Calculated properties

| compound | space group | theory | Im ε$_{inter}$ at ħω = 3 eV | Im ε$_{inter}$ at ħω = 5 eV |
|---|---|---|---|---|
| SnGaS$_3$ | P2$_1$ | r2SCAN+rVV10 | 5.8 | 9.1 |